ωB97M-V//r2SCAN+rVV10 run on H2O adsorbed on amorphous Si3N4 with 4.3 F and 4.3 NH per nm², coverage 0.86 per nm², reacted: split into OH (on Si) and H (on N), 1 O-H bond opened (remark: not checked against measurements; one small patch, and a learned potential made the glass; the surface is metastable, as it has a lower form; other products may be lower) finished: reactive adsorption energy from the gas (negative if exothermic) = -1.65 eV
scalar-relativistic r2SCAN run on two-atom system of uncharged Mn and Nb in free space, lowest-energy electronic solution found, classical scattering integral over the repulsive part of the pair potential, Nb impact on Mn at rest, energy as E_lab (remark: not checked against measurements) finished: nuclear stopping cross section (at 269 eV) = 439 eV Å², nuclear stopping cross section (at 807 eV) = 871 eV Å², nuclear stopping cross section (at 2691 eV) = 1680 eV Å², nuclear stopping cross section (at 8073 eV) = 2620 eV Å²
ωB97M-V//ωB97X-D3(BJ) run on gas-phase DI channel e⁻ + SiHCl2I → 2e⁻ + SiHCl2⁺ + I (remark: not checked against measurements) finished: thermochemical threshold energy at 0 K = 10.80 eV
ωB97M-V//ωB97X-D3(BJ) run on the gas-phase dissociative electron attachment e⁻ + Si(OH)(OEt)3 → Si(OEt)3⁻ + OH (remark: not checked against measurements) finished: thermochemical threshold energy at 0 K = 4.35 eV
harmonic transition-state theory on optB88-vdW//rev-vdW-DF2 run on the reaction CH3CH2CHC* → CH3CHCHC* + H* on Si-terminated ZrSi2(021) (axes c < a < b) (remark: the same calculation in rev-vdW-DF2 missed its lab check on barriers) finished: log10 of the forward rate constant in s⁻¹ (200 °C) = 3.8, log10 of the forward rate constant in s⁻¹ (300 °C) = 5.4, log10 of the forward rate constant in s⁻¹ (400 °C) = 6.4, log10 of the backward rate constant in s⁻¹ (300 °C, per site at unit coverages) = 2.1
r2SCAN+rVV10//rev-vdW-DF2 run on cyclo[C(CC)CCHCHCH] adsorbed on Al/Ni-terminated NiAl(110) (remark: the same calculation in rev-vdW-DF2 missed its lab check) finished: formation energy (against CH4(g) and H2(g)) = 10.58 eV
HISS run on monoclinic hafnia, Br-for-O substitution, O site, CN = 3 (Hf), d_avg = 2.08 Å, M = 0 μB (q = +1), 1 μB (q = 0) (remark: the host also self-traps holes; such values missed their lab check) finished: vertical emission energy if radiative (hole capture at charge 0) = 4.91 eV
HSE06 on r2SCAN+rVV10 geometries run on anion-substituted rock-salt AlN with O on 6.25% of the anion sublattice and compensating vacancies on 2.08% of the cation sublattice, unstrained Al47N45O3 supercell (remark: this method missed its lab check) finished: computed band gap (counting any defect levels) = 6.1 eV